{"compound": "As on Si's site near the interface of SiO2 on Si0.75Ge0.25(001) strained to Si", "system": "depth in Si0.75Ge0.25 = 3.5 Å, relative to interface 1", "method": "r2SCAN", "remark": "one site in one model; shallow levels aren't counted", "stable charge across the gap of Si0.75Ge0.25 [e]": 1}